First-principles data

Sr2Rh2Ge (Fdd2) / r²SCAN / electric field gradient (EFG) Vzz at germanium nuclei: -10.4 ×10²¹ V/m² / electric field gradient asymmetry η at the germanium nucleus: 0.52 / magnitude of e²qQ/h at the Ge site: 49.3 MHz / highest zero-field quadrupole resonance frequency of the Ge nuclei: 8.03 MHz
As4 Hf1 Ni3 Pd1 Ti2 (Pm, no. 6) / r²SCAN / electric field gradient (EFG) Vzz at hafnium nuclei: -11.6 ×10²¹ V/m² / electric field gradient asymmetry η at the hafnium nucleus: 0.19 / magnitude of e²qQ/h at the Hf site: 944 MHz / highest zero-field quadrupole resonance frequency of the Hf nuclei: 202 MHz